Computed values

DFT (r2SCAN) gives Ni replacing Si at the Σ5 (210) symmetric tilt boundary about [001] in fluorite-structured NiSi$_{2}$ (substitutional at Si, d = 2.3 Å from the GB plane, antisite coverage 1 per 1.30 nm²) (remark: not checked against measurements) a segregation energy from a substitutional site in bulk NiSi2 (negative if bound) of -0.03 eV.